First-principles data

We ran PBE on neutral Oᵢ in cubic LaB₆ in Pm3̄m, no. 221 (28-atom simulation cell) and found that its D(E) averaged from about 0.4 eV below to about 0.4 eV above EF is 0.141 states/eV per atom.

When tetragonal NiCoSi₄ in P4/mmm, no. 123 (ε_biaxial = -1%, strain plane (001)) is calculated with PBEsol, the D(E) averaged from about 0.4 eV below to about 0.4 eV above EF is 0.183 states/eV per atom.

When neutral V_In in rhombohedral InAgSTe in R3m, no. 160 (28-atom simulation cell) is calculated with PBEsol, the D(E) averaged from about 0.4 eV below to about 0.4 eV above EF is 0.417 states/eV per atom.

We ran LAK on neutral Nᵢ in hexagonal MoVN₂ in P6̄m2, no. 187 (32-atom simulation cell) and found that its D(E) averaged from about 0.4 eV below to about 0.4 eV above EF is 0.450 states/eV per atom.

When neutral Bᵢ in trigonal MoW₃N₄ in P3m1, no. 156 (32-atom simulation cell) is calculated with WC, the D(E) averaged from about 0.4 eV below to about 0.4 eV above EF is 0.578 states/eV per atom.

When Ga_Sn in trigonal SnHfS₂Te₂ in P3m1, no. 156 (-0.5% (0001) epitaxial strain, dopant fraction 1/4) is calculated with PBE+D3(BJ), the D(E) averaged from about 0.4 eV below to about 0.4 eV above EF is 0.288 states/eV per atom.

We ran LDA on cubic SnTe₂ in Pa3̄, no. 205 and found that its D(E) averaged from about 0.4 eV below to about 0.4 eV above EF is 0.509 states/eV per atom.

We ran PBEsol on F_O in tetragonal Ti₂BaAs₂O in P4/mmm, no. 123 (substituted fraction x = 1/4) and found that its D(E) averaged from about 0.4 eV below to about 0.4 eV above EF is 0.647 states/eV per atom.